| formula | symmetry | system | theory | remark | result |
|---|---|---|---|---|---|
| hexagonal zirconium diboride | P6/mmm | Nb hopping between interstitial positions | r²SCAN | - | Nb magnetic moment in the lowest-energy configuration 0 μ_B; ΔV_rel (ground state) 32.4 Å³; nearest niobium-boron separation in the lowest-energy state 2.02 angstrom; nearest niobium-zirconium separation in the lowest-energy state 2.52 angstrom |
| [Zr(C6H12NO3)(OH)(H2O)]⁰(aq) | - | distorted octahedral, singlet, ligand bound by 3 alcohol O and 1 amine N; ligand, in any protonation state: triethanolamine | ωB97M-V/SMD//B3LYP-D4 with no outer waters | - | lowest Wiberg bond order from Zr to the ligand's alcohol O 0.76; highest Wiberg bond order from Zr to the ligand's alcohol O 0.77; Zr-N(amine) bond order (Wiberg) 0.22; Zr–OH Wiberg bond index 0.84; Wiberg bond index (WBI) of the Zr–water bond 0.26 |
| Si-site Pt complexed with H in the vicinity of the Si(001)–Si3N4 interface | - | d_int = 3.9 Å (in Si, from interface #1) | HSE | one site in one model; not checked against measurements | energy change on passivation, with atoms exchanged with H2 molecules and the Fermi level at the centre of the silicon band gap (negative if energy is released) 0.19 eV |
| stibnite antimony trisulfide | Pnma | Sc-on-Sb substitution, substitutional on Wyckoff letter c (multiplicity 4), sulfur coordination number 5, mean neighbour distance 2.70 Å | HSE | a further charge may be stable | most positive stable charge state 2 e; q_min (lowest stable charge state) -2 e |